DFT results

regular Si-O bond near the a-Al2O3/a-SiO2 interface, 0.4 Å into the amorphous Al2O3 from interface 1, total charge 0, reaction: Si-O + HF → Si-F + H-O by DFT (r2SCAN) (remark: one path at one site in one model; an end point may not be fully relaxed; not checked against measurements) => forward barrier 1.94 eV, reverse barrier 0.79 eV, reaction energy (final less initial state) 1.15 eV
H2O on C2H5/Ru(10-15) at a precoverage of 5.9 C2H5/nm², 1.35 nm² cell by optB88-vdW//rev-vdW-DF2 (remark: the same calculation in rev-vdW-DF2 missed its lab check on clean surfaces; the layer has a lower arrangement that the search missed; the search may have missed a lower arrangement of the layer; it binds differently on the clean surface) => change in adsorption energy from the clean surface (positive if weaker) 0.46 eV
surface reaction CCCHO_ads → HCO_ads + C2_ads over Ir(100) by optB88-vdW//rev-vdW-DF2 (remark: the same calculation in rev-vdW-DF2 missed its lab check) => activation barrier from the adsorbed reactant 0.80 eV
amorphous Ta3N5, reaction Ta-N + H2 → Ta-H + H-N of one molecule with one Ta-N bond, at one 2.01 Å bond picked as typical, with the attacked Ta bonded to 6 N, and the leaving N to 4 Ta at angles of 87°, 94° and 152° to the bond by r2SCAN+rVV10 (remark: a learned potential made the glass) => zero-point correction to the energy of the molecule beside the bond before it reacts (relative to the free gas and the empty glass) 0.13 eV
monoclinic HfO2 (P21/c), C on O's site next to W on Hf's site, charge -2, spin 1, on the O site with 4 Hf at a mean 2.20 Å, about C1 symmetry, nucleus: Hf with 6 O at 2.08 to 2.27 Å and 1 C at 2.16 Å, 3.26 Å from the atom with the most spin by hybrid DFT (HSE06) (remark: hardly checked against measurements for such a metal; the isotropic part lacks core polarization) => principal ¹⁷⁷Hf hyperfine value (smallest in size) 21.1 MHz, principal ¹⁷⁷Hf hyperfine value (middle in size) 22.7 MHz, principal ¹⁷⁷Hf hyperfine value (largest in size) 22.9 MHz
amorphous multicomponent oxide with In, Ga and Zn cations in a mole ratio of 2:1:3, 12 O atoms (those within 4 Å of the defect) at an O vacancy (charge 0; the missing O was bonded to 1 In, 1 Ga and 2 Zn; nearest metals Zn at 1.6 Å, Zn at 1.6 Å, In at 2.0 Å, Ga at 2.3 Å and Zn at 3.3 Å) by DFT (r2SCAN) (remark: not checked against measurements; a learned potential made the glass) => mean initial-state O 1s binding-energy shift (relative to the same atoms without the defect) 0.19 eV
amorphous gallium-zinc oxide (5:1 Ga:Zn), Ga atom (bonded to 4 O; to 5 O without the defect; 2.19 Å from the defect) at an O vacancy holding two H (charge +2; as one H on metal and a hydroxyl; the missing O was bonded to 3 Ga; nearest metals Ga at 1.8 Å, Ga at 2.0 Å, Ga at 2.2 Å, Ga at 3.1 Å and Zn at 3.6 Å) by DFT (r2SCAN) (remark: not checked against measurements; a learned potential made the glass; without the cell's charged background, about 0.2 eV higher per unit of positive charge; with the core hole its sign may differ) => initial-state Ga 1s binding-energy shift (relative to its element's mean in the defect-free film) 0.33 eV, initial-state Ga 1s binding-energy shift (relative to the same atom without the defect) 0.29 eV
formation of NiH(SiCl3)(CO)3 from Ni(CO)3 and SiHCl3 by gas-phase oxidative addition by collision-limit rate theory on ωB97M-V//ωB97X-D3(BJ) (remark: this method missed its lab check on rates; no saddle was found, and the real rate may be far lower; may be far slower at low pressure; the bond is only partly broken in the product) => log10 of an upper bound on the rate constant in cm³ molecule⁻¹ s⁻¹ (100 °C, high-pressure limit) -10.9, log10 of an upper bound on the rate constant in cm³ molecule⁻¹ s⁻¹ (200 °C, high-pressure limit) -11.7, log10 of an upper bound on the rate constant in cm³ molecule⁻¹ s⁻¹ (300 °C, high-pressure limit) -12.2, log10 of an upper bound on the rate constant in cm³ molecule⁻¹ s⁻¹ (400 °C, high-pressure limit) -12.4
4H-SiC, tantalum dopant on a carbon site (Ta_C), 4H polytype, quasi-cubic (k) C site, charge +2, 1 unpaired electron, Ta relaxed off the site, no free-carrier scattering, 1e20 defects/cm³, averaged over directions by PBEsol (partly with r2SCAN force constants) + T-matrix and Boltzmann transport (remark: the same calculation in r2SCAN missed its lab check on dopants that give free carriers; the defect's scattering is probably a little low; leaves out scattering by the defect's spin or reorientation; from a small supercell, whose images affect the defect strongly) => lattice thermal conductivity at 300 K (with only the defect's force-constant change) 160 W/(m K)
CH2C(O)CCHCHC adsorbed on the Pt(111) surface by optB88-vdW//rev-vdW-DF2 (remark: the same calculation in rev-vdW-DF2 missed its lab check) => formation energy (against CH4(g), H2O(g) and H2(g)) 6.96 eV
silicon monovacancy near the interface of Si4O5N2 with the (001) face of silicon, 3.4 Å into the Si from interface 1, at a site bonded to 4 Si by hybrid DFT (HSE06) (remark: one site in one model; one charge is only metastable; the defect moves or rebonds away from this site; a nearby site is lower; a lower state of another sort isn't counted; not converged with the cell's size; this method missed its lab check) => transition level above valence band of Si (-2/-3) 1.37 eV, transition level below conduction band of Si (-2/-3) -0.24 eV, transition level above valence band of amorphous Si4O5N2 (-2/-3) 3.87 eV, transition level below conduction band of amorphous Si4O5N2 (-2/-3) 2.13 eV
Al3O3N (amorphous), reaction Al-N + H2 → Al-H + H-N of one molecule with one Al-N bond, at one 1.97 Å bond picked as typical, with the attacked Al bonded to 3 O and 2 N, and the leaving N to 4 Al at angles of 88°, 98° and 124° to the bond by r2SCAN on r2SCAN+rVV10 geometries (remark: the same calculation in r2SCAN+rVV10 missed its lab check on reaction energies; a learned potential made the glass; other bonds change too; the search is unsure in glasses with a metal) => reaction energy (from the free gas and the empty glass, negative if favourable) 2.21 eV